mBEEF gives AlBiSiS [P3m1] (remark: doubtful: it includes the strain energy of another functional's geometry) a heat of formation of -0.29 eV/atom.
SevenNet-l3i5 (machine-learned potential) gives monoclinic HfZr2PdNi3Sb4 [Pm] a heat of formation of -0.56 eV/atom.
r²SCAN-L gives Ag2TcF6 [P-3m1] (remark: doubtful: it includes the strain energy of another functional's geometry) a heat of formation of -1.64 eV/atom.
LDA gives orthorhombic RuVMo2N2 [Amm2] (remark: doubtful: it includes the strain energy of another functional's geometry) a heat of formation of -0.48 eV/atom.